{"compound": "antiperovskite Sc3InN", "space_group": "Pm-3m", "system": "-1.2% biaxial strain in the (111) plane", "method": "r²SCAN-L", "computed band gap [eV]": 0.00}